Simulation summary

When P63/mmc Sm(0001) on Immm RbO(011) is calculated with r2SCAN+rVV10 with HSE06 band edges (remark: this method failed a lab check: a barrier's change between two metals on one substrate; 4f levels left out), the Schottky barrier Φ_n is 2.63 eV and the Schottky barrier Φ_p is 0.86 eV.